DFT results

1. VSi2 (vanadium disilicide) in P6_222, S at a vacancy trap on the Si sublattice, 5 V and 7 Si around the sulfur atom: PBEsol on rescaled r²SCAN geometries (remark: not checked against measurements) vacancy trapping energy of interstitial sulfur neglecting zero-point energy (positive when trapping is favorable) 6.92 eV, S–vacancy binding energy (relative to interstitial S, positive for attraction, with r2SCAN ZPE correction) 6.93 eV